First-principles data

Formula & Symmetry & Case & Theory & Remark & Result & experiment \\
\hline
monoclinic MgPb2SnS4 & P2/m & - & PBEsol & - & atomic volume 23.2 Å³ per atom & - \\
orthorhombic Mg2ZnCdPt2O8 & Imm2 & - & PBE0 & - & atomic volume 11.6 Å³ per atom & - \\
monoclinic MgHgTeSe & Cm & - & PBEsol+U & - & calculated band gap 0.46 eV & - \\
trigonal TaNb3C2As2 & P3m1 & in the unit cell of TaNb3C2P2 & PBEsol & without LO-TO splitting & maximum zone-center phonon frequency (no LO-TO splitting) 679 cm^-1 & - \\
tetragonal BeCd3S4 & I-42m & - & N12 & without LO-TO splitting & maximum zone-center phonon frequency (no LO-TO splitting) 544 cm^-1 & - \\
trigonal HfSSe & P3m1 & - & evGW0@r²SCAN & - & calculated minimum direct band gap 2.195 eV & - \\
orthorhombic Nb2Au3 & Immm & - & HSE06 & - & bulk modulus B 185 GPa & - \\
B8 magnesium telluride & - & (0001) plane strained biaxially by +1.5% & AM05 & - & εs 20.1 & unstrained MgTe (β, wurtzite, P63mc): static permittivity = 6.1 \\
tetragonal Ta4W & I4/m & - & HSE06 & - & atomic volume 17.6 Å³ per atom & - \\
AuGeAs & R3m & - & PET-OMat-S (machine-learned potential) & - & atomic volume 25.7 Å³ per atom & - \\
ScZrRuZn & F-43m & - & MACE-MPA-0 (machine-learned potential) & - & E_form -0.44 eV atom⁻¹ & - \\
trigonal CGeSi4 & P3m1 & - & PET-OMAD-S (machine-learned potential) & - & min. optical phonon freq. at Γ (imag. as negative) 81.39 cm^-1 & - \\
Cd5S2Te3 & Imm2 & - & MS1 & - & hole eff. mass (directional harmonic avg.) 0.412 m₀ & - \\
InAl6P7 & Imm2 & - & PBEsol & - & bulk modulus B 84 GPa & - \\
orthorhombic Hg2ZnSeTe2 & Imm2 & P = 3 GPa & Stillinger-Weber (force field) & - & min. optical phonon freq. at Γ (imag. as negative) 46.38 cm^-1 & - \\
cubic SrYIr4 & F-43m & - & N12-SX & - & DOS within ~0.2 eV of EF 0.632 states/eV per atom & - \\
orthorhombic Be2Hg2STe3 & Pmm2 & - & HSE06 & - & calculated band gap 0.97 eV & - \\
trigonal CdHgBe4S6 & P3m1 & - & HSE06 & - & atomic volume 17.7 Å³ per atom & - \\
ScAlN2 & C2/m & +2% uniaxial strain along [100] & WC & - & atomic volume 10.0 Å³ per atom & - \\
hexagonal YZrCu2Al2 & P-6m2 & - & SOGGA11 & - & DOS within ~0.2 eV of EF 0.809 states/eV per atom & - \\
trigonal Si5C & P3m1 & - & r2SCAN & - & atomic volume 16.8 Å³ per atom & - \\
Sc3Bi2S & Immm & - & PET-OMAD-S (machine-learned potential) & - & bulk modulus B 72 GPa & - \\
ScTi4Cu & P4/mmm & - & r²SCAN+SOC & - & DOS within ~0.2 eV of EF 0.774 states/eV per atom & - \\
monoclinic Pb6S5Te & C2/m & - & HSE06 & - & calculated minimum direct band gap 0.880 eV & - \\